Simulation summary

When the aqueous cleavage of the Si-N bond of Si(NH2)(OH)2-N(SiH3)2 (a cluster model of silicon nitride) by acid hydrolysis with H3O⁺ (3 further explicit waters, etchant at 1 mol/L, associative path) is calculated with r2SCAN-D4/SMD//B3LYP-D4 (remark: this method missed its lab check), the free energy of the Si–N bond-breaking transition state TS4 relative to the isolated reactants at 25 °C is -5.1 kJ/mol and the Gibbs free energy change from the separated reactants to the product complex at 25 °C is -34.7 kJ/mol.
We ran a collision-limit estimate on ωB97M(2)//PBE0-D3(BJ) on the gas-phase reaction Cu(EtCp) → Cu + EtCp (remark: not checked against measurements) and found that its upper bound on log10(k∞/s⁻¹) at 200 °C is -9.9, its upper bound on log10(k∞/s⁻¹) at 300 °C is -5.3 and its upper bound on log10(k∞/s⁻¹) at 400 °C is -2.0.
When an O atom (bonded to 1 In, 1 Ga and 1 Zn; 3.90 Å from the defect) at interstitial H (charge -1; as a hydroxyl; nearest metals Zn at 2.4 Å, Ga at 2.6 Å, In at 2.6 Å, In at 2.7 Å and Ga at 2.9 Å) in low-density non-crystalline InGaZnO4 (mass density 5.24 g/cm³) is calculated with HSE06 on r2SCAN geometries (remark: such values missed their lab check; a learned potential made the glass; metals trap two of the electrons, and in HSE06 such forms are almost never as stable as charge +1), the oxygen-17 quadrupolar coupling C_Q is 4.58 MHz.
We ran hybrid DFT (HSE06) on an N vacancy with added S near the interface of SiO2 on Si3N4 (1.1 angstroms inside the SiO2 (amorphous) from interface 1) (remark: one site in one model; this method missed its lab check) and found that its isotropic 29Si hyperfine splitting constant of the atom bearing the most spin density, in the 0 charge state is -964.6 MHz.
When a single Ru adatom on Pt(100) is calculated with RPBE (remark: the same calculation in r2SCAN+rVV10 missed its lab check on barriers), the Ed (hopping, easiest direction) is 1.130 eV and the exchange diffusion barrier with a surface atom is 0.250 eV.
When a Si-for-N substitution (SiN) in AlN (aluminum nitride) (charge +2, spin 3/2, about C3v symmetry, nucleus: Al with 4 N at 1.86 to 2.11 Å, 1 Si at 2.42 Å and 3 Al at 2.61 Å, 2.42 Å from the atom with the most spin) is calculated with hybrid DFT (HSE06) (remark: the isotropic part lacks core polarization), the principal ²⁷Al hyperfine coupling of smallest magnitude is -8.81 MHz, the intermediate-magnitude principal value of the ²⁷Al hyperfine tensor is -18.0 MHz and the principal ²⁷Al hyperfine coupling of largest magnitude is -18.0 MHz.
We ran LDA + Kubo-Greenwood on PBEsol geometries on molybdenum atoms randomly occupying silicon lattice sites in tetragonal MoSi2 (molybdenum disilicide) (I4/mmm, No. 139) (mean over directions with stationary atoms, defect-to-lattice-site ratio 12.2:100, or 18% of the silicon positions) (remark: not checked against measurements; the true value may be far higher, owing to localization; the host has few or slow carriers, so it may be off severalfold; run without spin, though such a defect may be magnetic; a cell changed shape, which a film might not allow) and found that its residual resistivity ρ0 is 313 uOhm cm and its residual resistivity per unit defect concentration is 26 μΩ cm per % of sites.
We ran ωB97X-D3(BJ) on gaseous n-C4H10⁺ (doublet, cation of: butane) and found that its Hirshfeld charge on each CH3 group is 0.22 e, its Hirshfeld charge on each CH2 group is 0.28 e, its Hirshfeld spin density on each CH3 group is 0.14 and its Hirshfeld spin density on each CH2 group is 0.36.
We ran r2SCAN-D4//ωB97X-D3(BJ) on an intermediate of the gas-phase ligand exchange MoOCl3 + AlH3 → MoH(O)Cl2 + AlH2Cl (doublet, with both the old and the new bonds) (remark: not checked against measurements) and found that its enthalpy minus the summed enthalpies of the isolated reactants, all at 298 K is -149.8 kJ/mol.
We ran transition-state theory on r2SCAN-D4//PBE0-D3(BJ) on the gas-phase reaction Sn(NEtMe)2 → Sn(NHMe)(NEtMe) + C2H4 (remark: not checked against measurements) and found that its common logarithm of the unimolecular rate coefficient in the high-pressure limit (s⁻¹), 200 °C is -14.7, its common logarithm of the unimolecular rate coefficient in the high-pressure limit (s⁻¹), 300 °C is -9.7 and its common logarithm of the unimolecular rate coefficient in the high-pressure limit (s⁻¹), 400 °C is -6.2.
When a free-standing (101) slab of polar orthorhombic (Pca21) Hf0.5Zr0.5O2 with 7 cation layers (adsorbate-free, polar along c, Hf and Zr ordered in alternate layers) is calculated with HSE06 on r2SCAN+rVV10 geometries (remark: this method missed its lab check; the k-mesh can miss a band edge), the ionisation energy from the bulk band edge (polarisation's positive face) is 6.31 eV and the ionisation energy I from bulk Ev at the surface with negative bound charge is 8.34 eV.
When the reaction In* + 3 F* + 2 HI(g) → In vacancy + InFI2(g) + 2 HF(g) at a top In atom (originally bonded to 3 O and 3 F) on fluorinated (111) surface of cubic bixbyite In2O3, 3.4 F atoms/nm² (1.78 nm² supercell) is calculated with r2SCAN+rVV10 (remark: this method missed its lab check on which materials etch), the energy change of the overall reaction per etched atom is 4.64 eV.
When the reaction Ru(tmm)(CO)3 → Ru(tmm)(CO)2* + CO (Ru(tmm)(CO)3 = tricarbonyl(trimethylenemethane)ruthenium) on TiN(111) ending in a complete oxygen layer at the would-be nitrogen sites, with every third O atom bonded to H (A = 0.93 nm², P = 10 Pa) is calculated with transition-state theory on optB88-vdW//r2SCAN+rVV10 (remark: r2SCAN+rVV10 missed its lab check on sticking probabilities; a structure isn't fully relaxed; an approximate top, which may be no true saddle; with estimated vibrations), the log10 of the net rate per site in s⁻¹ at 150 °C, ignoring competing reactions is -11.6, the log10 of the net rate per site in s⁻¹ at 250 °C, ignoring competing reactions is -9.5, the log10 of the net rate per site in s⁻¹ at 350 °C, ignoring competing reactions is -8.0 and the log10 of the net rate per site in s⁻¹ at 450 °C, ignoring competing reactions is -6.9.
When 4-layer WS2 with AbA BcB CbC BcB stacking (site order: bottom to top, uppercase = anion) is calculated with optB86b-vdW (remark: not checked against measurements), the in-plane lattice constant held at the single-layer value is 3.168 Å, the binding energy per interface between layers is 25.26 meV Å⁻², the electrostatic potential offset between vacuum plateaus (top minus bottom) is -57.7 mV and the vertical 2D polarization (up is positive) is -0.511 pC/m.
When gaseous Sn(O)Me (name: methyloxotin) is calculated with ωB97M-V//ωB97X-D3(BJ) (remark: spin-contaminated), the Sn 5p contribution to the orbital from which the electron is removed in vertical ionisation is 33 %, the C 2p contribution to the orbital from which the electron is removed in vertical ionisation is 28 %, the Sn 5s contribution to the orbital from which the electron is removed in vertical ionisation is 24 %, the O 2p contribution to the orbital from which the electron is removed in vertical ionisation is 6 % and the √⟨r²⟩ of the orbital emptied upon vertical ionization is 1.9 Å.
We ran DFT (r2SCAN) on an O atom (bonded to 1 In and 2 Ga; 1.82 Å from the defect) at interstitial H (charge -1; as a hydroxyl; nearest metals Ga at 2.5 Å, Ga at 2.6 Å, Zn at 2.6 Å, In at 2.8 Å and Ga at 2.8 Å) in amorphous In-Ga-Zn oxide (In:Ga:Zn = 1:2:1) (remark: such values missed their lab check; a learned potential made the glass; it may ionize in a larger cell; metals trap two of the electrons, and in HSE06 such forms are almost never as stable as charge +1) and found that its oxygen-17 quadrupolar coupling C_Q is 4.00 MHz and its EFG tensor asymmetry is 0.54.
We ran PBE0-D3(BJ)//ωB97X-D3(BJ) on the gas-phase dissociative electron attachment e⁻ + GaMe2(CH2tBu) → GaMe(CH2tBu) + CH3⁻ (remark: not checked against measurements) and found that its thermodynamic threshold (T = 0 K) is 3.16 eV.
We ran optB86b-vdW on r2SCAN geometries on interstitial Al in Ta4N3 (I4/mmm) (an ordered alloy) (remark: not checked against measurements) and found that its dissolution energy of Al, referenced to bulk Al is 5.60 eV.
We ran HSE06-D3//r2SCAN+rVV10 on SiMeCl3 adsorbed on fluorinated monoclinic HfO2(-111), with 18.3 F per nm² (coverage 0.76 per nm², intact) (remark: not checked against measurements; the surface is metastable, as it has a lower form) and found that its electronic adsorption energy ΔE_ads, exothermic negative is -0.64 eV.
We ran harmonic transition-state theory on optB88-vdW//rev-vdW-DF2 on CH2OH* dissociation to HCHO* + H* at the (111) surface of copper (remark: the same calculation in rev-vdW-DF2 missed its lab check on barriers) and found that its log10 of the forward rate coefficient in s⁻¹ at 200 °C is 4.7, its log10 of the forward rate coefficient in s⁻¹ at 300 °C is 6.3, its log10 of the forward rate coefficient in s⁻¹ at 400 °C is 7.3 and its log₁₀(k_−1/s⁻¹), reverse step, per site with θ = 1 for each reacting adsorbate, T = 300 °C is 5.2.
We ran transition-state theory on optB88-vdW//r2SCAN+rVV10 on trimethylaluminium adsorbed on a full inhibitor layer of aniline (bound by aniline + OH* → C6H6N* + H2O; 4.5 per nm²), less one molecule per cell, on amorphous Al2O3 surface bearing 7.2 OH groups per nm² (surface cell area 1.11 nm²) (remark: not checked against measurements; one patch of a glass that a learned potential made; the slab has a lower form; with estimated vibrations) and found that its Arrhenius Ea for molecular desorption at 250 °C is 0.96 eV, its log10 of the rate constant for non-dissociative desorption in s⁻¹ at 150 °C is 4.4, its log10 of the rate constant for non-dissociative desorption in s⁻¹ at 250 °C is 6.6 and its log10 of the rate constant for non-dissociative desorption in s⁻¹ at 350 °C is 8.1.
When one impact of a neutral 42 eV Ar atom on graphite(0001) surface (incident along the normal, aimed at a point 0.1 Å from the highest C atom, on a line that passes 0.10 Å from C at the top and 1.36 Å from C at the top, slab at 0 K, depths below the host's highest atom, negative above it) is calculated with r2SCAN molecular dynamics (remark: one trajectory, not a mean), the net potential-energy increase ΔEp after 59 fs is 24.80 eV, the net potential-energy increase ΔEp after 74.6 fs is 19.93 eV, the net potential-energy increase ΔEp after 84.2 fs is 17.70 eV, the net potential-energy increase ΔEp after 94.1 fs is 17.72 eV and the net potential-energy increase ΔEp after 136.2 fs is 14.52 eV.
When a free pair of neutral iodine and bismuth atoms (collision: head-on, energy: CM frame, electronic state: lowest found) is calculated with scalar-relativistic ωB97M-V (remark: not checked against measurements; lacks spin-orbit coupling, which matters here), the distance of closest approach at 1 eV is 2.203 Å, the distance of closest approach at 3 eV is 2.102 Å, the distance of closest approach at 10 eV is 1.903 Å, the distance of closest approach at 30 eV is 1.648 Å and the distance of closest approach at 100 eV is 1.333 Å.
We ran r2SCAN-D4//ωB97X-D3(BJ) on the dissociative attachment process e + C6F14 → F + CF3CFCF2CF2CF2CF3⁻ in the gas phase (parent molecule: perfluorohexane) (remark: not checked against measurements) and found that its thermodynamic threshold (T = 0 K) is 2.13 eV.